DFT results

## amorphous InGaZnO<sub>4</sub>, In atom (with a share of the trapped electrons; neighbours O at 2.09, 2.10, 2.23 and 2.37 Å; nearest metal In at 2.81 Å; 1.96 Å from the defect) at an O vacancy (charge 0; the missing O was bonded to 2 In and 1 Zn; nearest metals In at 1.7 Å, In at 2.0 Å, Zn at 2.6 Å, Ga at 3.4 Å and Ga at 3.7 Å)
r2SCAN results
remark: not checked against measurements; a learned potential made the glass; with the core hole its sign may differ
initial-state In 1s binding-energy shift (relative to its element's mean in the defect-free film): 0.16 eV
initial-state In 1s binding-energy shift (relative to the same atom without the defect): 0.39 eV

## methyl-terminated amorphous SiO<sub>2</sub> with residual OH (2.8 Si-CH<sub>3</sub> and 1.4 OH per nm²), a model of SiOCH, reaction C-H* + RuO4 → C-(RuO4·H)* at a full inhibitor layer of butyl(dimethylamino)dimethylsilane (bound by SiMe2(nBu)(NMe2) + H* → SiC6H15* + C2H7N; 0.7 per nm²), surface cell area 1.45 nm²
rev-vdW-DF2//r²SCAN+rVV10 results
remark: not checked against measurements; one patch of a glass that a learned potential made; the slab may have a lower form
transition-state energy (relative to the separated reactants): 0.91 eV
activation barrier (from the adsorbed state): 1.26 eV
shift of the transition-state energy by the inhibitor (inhibited less uninhibited surface, each at its best site): 0.08 eV
reaction energy (from the separated reactants to the adsorbed products): -0.52 eV